Calculated properties

Formula; Symmetry; System; Functional; Result
ordered Si0.5Ge0.5; P3m1, no. 156; (11-20) face, 7.9 Å thick hydrogen-passivated film; rev-vdW-DF2; IP 4.8 eV
Ga2AlP2As; Imm2; (010) surface, 5.9 Å film; DFT (PBEsol); IP 5.3 eV
monoclinic Ni3Se4; -; S_Se center (5-fold site), dopant: S, 6.25%; DFT-LDA; N(E) within ~0.4 eV of E_F 0.638 states/eV per atom
ordered Hf0.5Ti0.5O2; I-4m2, no. 119; (100) face, 7.8 Å thick film; DFT (PBEsol); "mean distance to the closest neighbouring atom 1.899 Å; extent of the slab's atomic coordinates along the surface normal 6.599 Å; shortest interatomic distance d_min 1.755 Å"
TiO2-II; Pbcn, no. 60; Bi_Ti center, 1 out of 8; DFT (PBEsol); substitution energy 7.1 eV
WO2; -; atomically thin sheet; DFT (r2SCAN); electron affinity 5.1 eV
HfTa4Nb2C7; R3m, no. 160; -; DFT (PBEsol); N(E) within ~0.4 eV of E_F 0.305 states/eV per atom
LiOs2AgO6; R32; B substituting for O (next to 1 Li and 2 Os), 1 in 24; DFT (PBEsol); N(E) within ~0.4 eV of E_F 0.524 states/eV per atom